Simulation summary

With r²SCAN, we obtain for a (101̄0) slab of hexagonal Sm₃MnGaS₇ (#173) (half a plane of Mn termination above 2 S) (remark: 4f moments left out) a local magnetic moment of the topmost Mn atoms of 3.94 μB.
With r2SCAN+rVV10 with HSE06 band edges, we obtain for the Hᵢ defect in orthorhombic Ta₂Sb₂S₇ (#44) (at the defect's most favorable μ limit) (remark: further charges may be stable) a defect formation energy ΔH_D,q (q = +1, E_F = E_V) of 0.56 eV and a defect formation energy ΔH_D,q (q = -1, E_F = E_V) of 1.71 eV.
Calculations on the Ca_Y defect in xenotime yttrium phosphate (at the defect's most favorable μ limit) with r2SCAN with HSE06 band edges (remark: further charges may be stable) yield a defect formation energy ΔH_D,q (q = 0, E_F = E_V) of 1.71 eV and a defect formation energy ΔH_D,q (q = -1, E_F = E_V) of 2.91 eV.
Calculations on a (101̄0) slab of hexagonal Zr₆NiAs₂ (#189) (Zr termination above As) with r²SCAN yield a surface formation energy of 1.67 J m⁻².